r2SCAN+U+rVV10 run on SrV2O5 (Pmmn) finished: volume = 13.0 Å³ per atom
r2SCAN+U run on FeInF6 (R-3) finished: bulk modulus = 23 GPa